Simulation summary

Formula & Space group & Theory & Remark & net magnetic moment μ [μB per atom] \\
\hline
Rh14Pt11Sn3 & C2/m & r2SCAN & the magnetic order is undecided & 0.00 \\
FeGe2Zr & Pbam & r2SCAN & - & 0.00 \\
Cu3Al2 & I4/mmm & r2SCAN & - & 0.00 \\
Ba11C60Ga9 & Amm2 & r2SCAN+rVV10 & the magnetic order is undecided & 0.01 \\
Cu4K3RbSe4 & P-3m1 & optB86b-vdW & - & 0.00 \\
IO6PbY & P-31c & r2SCAN+rVV10 & - & 0.00 \\
MgB2C2 & Pmc21 & r2SCAN & - & 0.00 \\
Bi2HfO4S & P4/mmm & r2SCAN & - & 0.00 \\
Ba4BiLiTe3 & Pbcm & r2SCAN+rVV10 & - & 0.00 \\
CaMgSe2 & P4/mmm & r2SCAN+rVV10 & - & 0.00 \\
As2HfZn & P3m1 & HSE06 & - & 0.00 \\
AlFO3Sr2 & P4/nmm & r2SCAN+rVV10 & - & 0.00 \\
Pb5SSe9Sn5 & P4/m & vdW-DF3-opt2 & - & 0.00 \\
Hf3NbCo8 & R3m & r2SCAN & - & 0.77 \\
Ta4W5Re3C8N4 & Imm2 & r2SCAN & - & 0.00 \\
BaCd2Pd2 & I4/mmm & PBEsol & - & 0.00 \\